1. monoclinic ordered Cs0.5Rb0.5Ag3Te2 (C2/m, no. 12), +0.8% [001] uniaxial strain: DFT (PBEsol) electron band mass 0.67 mₑ
2. Ca3HfMn2O9 (P-3m1): rSCAN (remark: doubtful) electron band mass 0.61 mₑ
3. Al2TeO6 (P-31m), +3% biaxial strain in the (11-20) plane: HSE06 hybrid DFT electron band mass 0.32 mₑ
4. monoclinic Ag2CdS2 (silver cadmium sulfide) (P21/c, no. 14): SOGGA (remark: doubtful: the gap is so narrow that the bands may be inverted) electron band mass 0.06 mₑ
5. Al8As3Sb5 (R3m), at 4 GPa: r2SCAN meta-GGA electron band mass 0.36 mₑ
6. rhombohedral Ni3CaSiGe3O12 (R-3, no. 148): LDA+U electron band mass 3.85 mₑ
7. orthorhombic Br3F (Cmc21, no. 36): optPBE-vdW electron band mass 0.68 mₑ
8. hexagonal CuCNS (P63mc, no. 186), -1.6% [1-100] uniaxial strain: DFT (PBEsol) electron band mass 0.76 mₑ
9. monoclinic SrIn2O4 (strontium indium oxide) (C2/m, no. 12), in the unit cell of SrBi2O4: r²SCAN+D3(BJ) electron band mass 0.31 mₑ
10. C20H18 (C2), +3.6% biaxial strain in the (001) plane, other dimensions held: r²SCAN+rVV10 electron band mass 3.99 mₑ
11. Sn3Ge2SiN8 (R3m): r2SCAN meta-GGA electron band mass 0.22 mₑ
12. cubic BaZrO3 (Pm-3m): TM electron band mass 0.51 mₑ